[MACE-MPA-0 (machine-learned potential)] VTiCs4F10 (C2/m): bulk modulus = 26 GPa